Computed values

We ran r²SCAN+rVV10 on P63/m Si3N4(11-20) on I-42d CuBS2(101) and found that its interface separation energy is 1.62 J m-2, its shortest film–substrate distance is 1.69 angstrom and its interface dipole (ID) is 2.93 eV.
We ran PBEsol on Al8CuZr2 (P4/mmm, tetragonal) and found that its total magnetic moment per atom is 0.0 μ_B/atom.